Computed values

## gas-phase dissociative ionization e⁻ + GeHMe → GeH + CH3⁺ + 2 e⁻
ωB97M-V//ωB97X-D3(BJ) results
remark: not checked against measurements
thermochemical reaction threshold ΔE(0 K): 12.42 eV

## gas-phase dissociative ionization e⁻ + TaCl5(py) → TaCl5⁺ + pyridine + 2 e⁻, py: pyridine
PBE0-D3(BJ)//ωB97X-D3(BJ) results
remark: not checked against measurements
thermochemical reaction threshold ΔE(0 K): 11.38 eV

## the gas-phase dissociative electron attachment e⁻ + TiCl2(NMe2)2 → TiCl2(NMe2)⁻ + NMe2
PBE0-D3(BJ)//ωB97X-D3(BJ) results
remark: not checked against measurements
thermochemical reaction threshold ΔE(0 K): 1.88 eV

## gas-phase dissociative electron attachment e⁻ + AsPhCl2 → AsPhCl⁻ + Cl
PBE0-D3(BJ)//ωB97X-D3(BJ) results
remark: not checked against measurements
thermochemical reaction threshold ΔE(0 K): 1.56 eV

## the gas-phase dissociative electron attachment e⁻ + PMe2(NEt2) → PMe2 + NEt2⁻
B2GP-PLYP-D3(BJ)//ωB97X-D3(BJ) results
remark: not checked against measurements
thermochemical reaction threshold ΔE(0 K): 2.22 eV

## the gas-phase dissociative electron attachment e⁻ + InCl2(OtBu) → InCl2 + OtBu⁻
ωB97M-V//ωB97X-D3(BJ) results
remark: not checked against measurements
thermochemical reaction threshold ΔE(0 K): 1.27 eV

## H⁻ formation from gaseous TiHF₂ by electron-induced ion-pair dissociation, leaving TiF₂⁺
B2GP-PLYP-D3(BJ)//ωB97X-D3(BJ) results
remark: not checked against measurements
thermochemical reaction threshold ΔE(0 K): 10.06 eV

## H⁻ formation from gaseous AsHBr by electron-induced ion-pair dissociation, leaving AsBr⁺
B2GP-PLYP-D3(BJ)//ωB97X-D3(BJ) results
remark: not checked against measurements
thermochemical reaction threshold ΔE(0 K): 10.85 eV

## the gas-phase ion-pair formation e⁻ + SiClBrI2 → SiClBrI⁺ + I⁻ + e⁻
CCSD(T)//ωB97X-D3(BJ) results
remark: not checked against measurements
thermochemical reaction threshold ΔE(0 K): 7.46 eV

## Cl⁻ formation from gaseous SeCl(NCO) by electron-induced ion-pair dissociation, leaving Se(NCO)⁺
r2SCAN-D4//ωB97X-D3(BJ) results
remark: not checked against measurements
thermochemical reaction threshold ΔE(0 K): 7.89 eV

## the gas-phase ion-pair formation e⁻ + Ru(allyl)2 → Ru(allyl)⁺ + allyl⁻ + e⁻
ωB97M-V//ωB97X-D3(BJ) results
remark: not checked against measurements; unsure, as CCSD(T) disagrees; a ground state's spin is unsure
thermochemical reaction threshold ΔE(0 K): 9.07 eV

## gas-phase dissociative electron attachment e⁻ + Ru(C2Me2)(CO)4 → Ru(C2Me2)(CO)3⁻ + CO, C2Me2: 2-butyne
B2GP-PLYP-D3(BJ)//ωB97X-D3(BJ) results
remark: not checked against measurements
thermochemical reaction threshold ΔE(0 K): -0.43 eV